First-principles data

Q: What does HSE06 give for a neutral P-on-Ru antisite in ThRu4P12 [Im-3] (34-atom cell, from the pure elements) (remark: doubtful: it includes the strain energy of another functional's geometry)?
A: The energy of formation is 5.56 eV.

Task: estimate the r2SCAN result for the (010) surface of Y3Zn2Al3 [Cmcm] (10.5 Å film).
Answer: mean distance to the closest neighbouring atom 2.755 Å, film thickness measured between the outermost atomic centers 8.366 Å and min. internuclear distance 2.534 Å

Q: What does HSE06 give for the (1 0 0) Ta₈Ti surface [I4/mmm] (film thickness 9.8 Å) (remark: doubtful: it includes the strain energy of another functional's geometry)?
A: The surface energy is 2.57 J/m².

Q: What does PBEsol give for a neutral nickel monovacancy in Ga₇Ni₃ [Im3̄m] (40-atom supercell, Ga-rich conditions)?
A: The energy of formation is 0.33 eV.

Q: What does r2SCAN give for the (1 1 0) AlAu₄Y₅ surface [P4/mmm] (film thickness 10.1 Å)?
A: The surface energy is 1.09 J/m².

Q: What does r2SCAN give for a neutral B vacancy in SrZnB2O5 [C2] (27-atom cell)?
A: The total spin magnetic moment of the cell is 1 Bohr magnetons and the maximum site-projected spin moment is 0.490 Bohr magnetons.

Q: What does r2SCAN+rVV10 give for a neutral interstitial oxygen atom in WLi₂F₆ [P3̄1m] (27-atom host supercell, chemical potentials taken from the elemental phases) (remark: doubtful: it includes the strain energy of another functional's geometry)?
A: The energy of formation is -3.81 eV.

Q: What does HSE06 give for a neutral I vacancy (site 1 of 2) in Sc7NiI12 [R-3] (40-atom cell)?
A: The total spin magnetic moment of the cell is 3 Bohr magnetons and the maximum site-projected spin moment is 0.766 Bohr magnetons.

Q: What does HSE06 give for phosphorus substituting for lithium in FeLa₂LiO₆ [R3̄] (1/4 substitution) (remark: not the ground state)?
A: The computed HOMO-LUMO energy gap ΔE_HL is 2.471 eV, the total spin magnetic moment of the cell is 14 Bohr magnetons and the maximum site-projected spin moment is 3.436 Bohr magnetons.

Task: estimate the r2SCAN result for the (101̄0) Co₂CdF₆ surface [P3̄1m] (film thickness 4.5 Å).
Answer: surface energy 0.87 J/m²

Task: estimate the MS0 result for Al₂InPAs₂ [C2/m].
Answer: density of electronic states g(E) within roughly 0.4 eV on either side of the Fermi level 0.336 states/eV per atom

Q: What does HSE06 give for titanium substituting for vanadium in LuVO₄ (lutetium orthovanadate) [Cmcm] (1/6 substitution) (remark: doubtful: the run may have ended in a false, metastable or unconverged electronic or spin state)?
A: The computed widest gap in the density of states around E_F is 3.928 eV, the computed HOMO-LUMO energy gap ΔE_HL is 0.402 eV and the maximum site-projected spin moment is 0.367 Bohr magnetons.
In experiments on undoped LuVO4 (I41/amd), the band gap is 3.8 eV (single crystal).

Task: estimate the PBEsol result for Mo₂W₄Nb [Fmm2] (remark: without LO-TO splitting).
Answer: highest optical phonon frequency at Γ 245 cm^-1

Q: What does mTASK give for a (112̄0) surface slab of InCdSbSe (with a thickness of about 9 Å, orientation given in the ordered crystal's own axes)?
A: The E_vac − E_VBM is 5.22 eV.

Q: What does r2SCAN+D3(BJ) give for bromine substituting for selenium (next to 6 Bi) in Bi₅SbSe₂Te₇ [P1] (1/4 substitution) (remark: doubtful)?
A: The energy of substitution is 0.01 eV.

Q: What does r2SCAN give for zinc substituting for lead in PbPd₂Sc₂ [P4/mbm] (1/6 substitution)?
A: The density of electronic states g(E) within roughly 0.4 eV on either side of the Fermi level is 0.539 states/eV per atom.

Q: What does HSE06 give for the (100) surface of SrNiSiN [P4/nmm] (3.7 Å film) (remark: doubtful)?
A: The computed smallest direct gap is 0.536 eV.

Q: What does PBEsol+D3 give for Rb2CdF4 [I4/mmm]?
A: The c13 is 28.95 GPa, the c33 is 82.46 GPa, the c44 is 14.32 GPa, the Voigt-Reuss-Hill Poisson ratio ν_VRH is 0.311, the polycrystalline longitudinal sound velocity is 4.071 km s⁻¹ and the transverse acoustic velocity v_T in polycrystalline form is 2.132 km s⁻¹.

Q: What does HSE06 give for LiCsTeBr₆ [P312]?
A: The enthalpy of formation is -1.08 eV atom⁻¹.

Q: What does optB86b-vdW give for a neutral zirconium self-interstitial in Pd₅ZrAs [P4/mmm] (cell size N_atoms = 28)?
A: The density of electronic states g(E) within roughly 0.4 eV on either side of the Fermi level is 0.521 states/eV per atom.

Task: estimate the PBEsol result for a neutral interstitial copper atom in ZnHg₄CdS₆ [Cm] (cell size N_atoms = 36).
Answer: largest atomic shift in the host crystal 0.381 Å

Q: What does r2SCAN+rVV10 give for MgPSe3 [R-3]?
A: The computed band gap is 2.49 eV.

Q: What does r2SCAN give for cadmium substituting for gallium (site 1 of 3) in Ga₄Zn₃AuY₂ [C222] (1/12 substitution)?
A: The density of electronic states g(E) within roughly 0.4 eV on either side of the Fermi level is 0.306 states/eV per atom.

Task: estimate the HSE06 result for SnGe₃Se₃S [Amm2].
Answer: computed band gap 0.69 eV